GaN, lithium substituting for gallium (LiGa), charge -1, spin 1/2, about C3v symmetry, nucleus: Ga with 4 N at 1.93 to 1.96 Å, 1.94 Å from the atom with the most spin, mean of 3 alike by PBEsol on HSE06 geometries (remark: the isotropic part lacks core polarization) → isotropic ⁶⁹Ga hyperfine coupling a -67.4 MHz, axial ⁶⁹Ga hyperfine coupling b (A∥ = a + 2b) -1.08 MHz